DFT results

a-Ge34Se66 by r²SCAN with HSE06's shift (remark: a learned potential made the glass; this method failed a lab check: Tauc gap, between like materials) => calculated Tauc gap 1.41 eV
a-Ge7Se73S20 by r²SCAN with HSE06's shift (remark: a learned potential made the glass; this method failed a lab check: Tauc gap, between like materials) => calculated Tauc gap 1.61 eV
a-Hf0.68Y0.32O0.808N0.688 by r²SCAN with HSE06's shift (remark: a learned potential made the glass) => calculated Tauc gap 3.24 eV, refractive index at 633 nm 2.396
amorphous 75SiO2–25GeO2 (mol%) by r²SCAN with HSE06's shift (remark: a learned potential made the glass) => calculated Tauc gap 6.18 eV, refractive index at 633 nm 1.487
a-Si0.51Y0.19B0.18Al0.12O1.32N0.29 by r²SCAN with HSE06's shift (remark: a learned potential made the glass) => calculated Tauc gap 5.30 eV, refractive index at 633 nm 1.705
a-Sb50As17Se24S9 by r²SCAN with HSE06's shift (remark: a learned potential made the glass; this method failed a lab check: Tauc gap, between like materials) => calculated Tauc gap 0.563 eV
a-As24Ga17Se59 by r²SCAN with HSE06's shift (remark: a learned potential made the glass; this method failed a lab check: Tauc gap, between like materials) => calculated Tauc gap 1.59 eV
amorphous Si48Se29Te23 by r²SCAN with HSE06's shift (remark: a learned potential made the glass; this method failed a lab check: Tauc gap, between like materials) => calculated Tauc gap 1.66 eV